When an S atom (bonded to 2 H, and to Zr of the surface; donating an H bond to O) of intact adsorbed H2S on bare (-111) surface of monoclinic ZrO2 (surface coverage 0.75 nm⁻²) is calculated with r2SCAN+rVV10 (remark: at best metastable, as a reacted form is lower), the smallest bonded S–H distance is 1.35 Å, the largest bonded S–H distance is 1.38 Å, the length of the S-Zr bond to the substrate is 2.85 Å, the H···A contact length of the donated hydrogen bond (A = O) is 1.84 Å and the height relative to the topmost heavy atom of the surface before adsorption is 1.6 Å.

When an S atom (bonded to 2 H, and to Hf of the surface) of intact adsorbed H2S on fluorinated monoclinic HfO2(-111), with 18.3 F per nm² (coverage 0.76 per nm²) is calculated with r2SCAN+rVV10 (remark: the surface is metastable, as it has a lower form; a bond of the surface opens), the smallest bonded S–H distance is 1.34 Å, the largest bonded S–H distance is 1.35 Å, the length of the S-Hf bond to the substrate is 2.94 Å and the height relative to the topmost heavy atom of the surface before adsorption is 0.7 Å.